{"formula": "interstitial H near the interface of nitrided SiO2 on Si0.75Ge0.25(110) strained to Si", "case": "0.5 Å into the amorphous SiO2 from interface 1, bonded to 1 N at charge +1, bonded to 1 Si at charge -1", "xc": "r2SCAN", "remark": "one site in one model; shallow levels aren't counted", "equilibrium defect charge state across the full band gap of Si₀.₇₅Ge₀.₂₅ [e]": 1}
{"formula": "B_Si–H near the interface of HfO₂/SiO₂ on Si₀.₇₅Ge₀.₂₅(001) biaxially strained to Si", "case": "0.0 Å into the Si0.75Ge0.25 from interface 1, the upper (001) face of Si0.75Ge0.25 against SiO2", "xc": "HSE06", "remark": "one site in one model; shallow levels aren't counted", "equilibrium defect charge state across the full band gap of Si₀.₇₅Ge₀.₂₅ [e]": 0.00}